GGA-PBEsol gives NaCd2InSe2S2 in Fmm2 (remark: doubtful) a static relative permittivity of 9.3.
GGA-PBEsol predicts that AgAlSiTe4 in I-4 has a static relative permittivity of 12.7.